{"compound": "Mg2Cd4SeTe5", "space_group": "P3m1", "method": "r2SCAN", "electron effective mass [m₀]": 0.14}
{"compound": "Ba3MgO4", "space_group": "Cmmm", "method": "r²SCAN+D3(BJ)", "electron effective mass [m₀]": 0.56}
{"compound": "MgCd2ZnTe4", "space_group": "Amm2", "method": "PBEsol", "electron effective mass [m₀]": 0.09}
{"compound": "Ba3SSe2", "space_group": "P-3m1", "method": "r2SCAN", "electron effective mass [m₀]": 0.43}
{"compound": "Cs2KNb3O9", "space_group": "P3m1", "method": "LDA", "electron effective mass [m₀]": 1.70}
{"compound": "Cs3AuO", "space_group": "Pm-3m", "method": "TASK", "electron effective mass [m₀]": 0.49}
{"compound": "K2Au2Se3S", "space_group": "Amm2", "method": "HLE17", "remark": "doubtful", "electron effective mass [m₀]": 0.87}
{"compound": "MgTiIrIn", "space_group": "F-43m", "method": "LDA", "electron effective mass [m₀]": 2.00}
{"compound": "BaSrAs2", "space_group": "P-6m2", "method": "r2SCAN", "electron effective mass [m₀]": 0.21}
{"compound": "BaMoO4", "space_group": "P2_1/m", "method": "r2SCAN", "remark": "doubtful", "electron effective mass [m₀]": 3.45}
{"compound": "Cs2SnSb2", "space_group": "Ibam", "method": "PBEsol", "electron effective mass [m₀]": 0.91}
{"compound": "ScBrI2", "space_group": "P2_1/m", "method": "PBEsol", "electron effective mass [m₀]": 0.90}
{"compound": "YAgPb2S4", "space_group": "P2/m", "method": "r2SCAN", "remark": "doubtful", "electron effective mass [m₀]": 0.38}
{"compound": "Ca2SrCl6", "space_group": "P-62m", "method": "vdW-DF2", "electron effective mass [m₀]": 0.70}
{"compound": "Mg4SnSe2Te3", "space_group": "R3m", "method": "HSE06", "electron effective mass [m₀]": 0.23}
{"compound": "CsH2PO3S", "space_group": "Cm", "method": "TPSS", "electron effective mass [m₀]": 0.45}